Simulation summary

GaAl2BN4 [I-4] by PET-MAD-S 1.6 (machine-learned potential) (remark: without LO-TO splitting) → highest zone-center phonon 802 cm-1